compound & case & theory & remark & result \\
\hline
orthorhombic Pca2₁ HfO$_{2}$ & (011) film at +2% biaxial strain, uniform polarization reversal through the tetragonal structure & r2SCAN+rVV10 & not checked against measurements; the tetragonal structure is distorted & polarization switching barrier 78.0 meV per formula unit; ferroelectric polarization P$_{s}$ along c, half of the total reversal 2P_s 48.2 μC/cm2; spontaneous polarization P$_{s}$ perpendicular to the film plane 33.4 μC/cm2 \\
gaseous POCl2⁺ & cation of: dichlorooxophosphorus & ωB97M-V//ωB97X-D3(BJ) & - & GS spin multiplicity 1 \\
β-Si$_{3}$N$_{4}$ & Fe interstitial, charge -2, spin 1, about Cs symmetry, nucleus: N with 4 Si at 1.80 to 1.89 Å, 2.78 Å from the atom with the most spin & hybrid DFT (HSE06) & - & isotropic hyperfine parameter A$_{iso}$ of ¹⁴N -5.93 MHz; nitrogen-14 anisotropic hyperfine parameter (A∥ − a)/2 -0.91 MHz; site spin magnetisation (Voronoi-cell integration) -0.086 electrons; PAW-sphere s spin population of the atom -0.005 electrons; p-orbital spin population in the atom's PAW sphere -0.056 electrons \\
lone molybdenum (Mo) atom on free-standing pristine monolayer 1H-WSe$_{2}$, lattice stretched 6% in both in-plane directions & - & HSE06+rVV10 on r2SCAN+rVV10 geometries & the same calculation in r2SCAN+rVV10 missed its lab check & E$_{bind}$ at the most favourable binding site, free-atom reference, positive when bound 4.85 eV \\
electron-impact ion-pair formation from gas-phase SiH(NH$_{2}$) yielding SiH⁺ and NH$_{2}$⁻ & - & r2SCAN-D4//ωB97X-D3(BJ) & not checked against measurements & E$_{th}$ (thermochemical, 0 K) 12.02 eV \\
interstitial H in a stack of monoclinic HfO2(010) between W(110) electrodes & 3.8 Å inside the electrode from interface 1, 9.4×10¹³ per cm² & hybrid DFT (HSE06) & one site in one model; only its sign was checked against measurements & electron injection barrier shift (positive = EWF increase) -0.02 eV \\
InGaZnO$_{4}$ in the amorphous state & O atom (bonded to 3 Ga; 2.87 Å from the defect) at interstitial H (charge +1; as a hydroxyl; nearest metals Zn at 2.2 Å, Zn at 2.4 Å, In at 2.5 Å, Ga at 2.7 Å and Ga at 2.8 Å) & DFT (r2SCAN) & not checked against measurements; a learned potential made the glass; without the cell's charged background, about 0.2 eV higher per unit of positive charge; with the core hole its sign may differ & O 1s binding energy shift in the initial-state approximation, relative to the O mean in the pristine film 0.22 eV; O 1s binding energy shift without final-state effects, relative to the same atom in the absence of the defect -0.27 eV \\
the transition state of the gas-phase reaction HfCp2Cl2 + Si(OH)(NH2)3 → Hf(OSi(NH2)3)CpCl2 + CpH & singlet path; second reactant: a molecular model of a silanol on nitride; surface modeled: silicon nitride & ωB97X-D3(BJ) & another of the model's groups binds in the highest saddle, which may lie too low & magnitude of the imaginary vibrational frequency 1030 1/cm; r_Hf–Si (extra reactant–reactant bond) 2.96 Å; Mayer bond order (MBO) of the additional Hf–Si bond linking the reactants 0.13; r_Hf–N (extra reactant–reactant bond) 2.32 Å; Mayer bond order (MBO) of the additional Hf–N bond linking the reactants 0.60; sum of Hirshfeld atomic charges Σq over the fragment from reactant 1 -0.11 e \\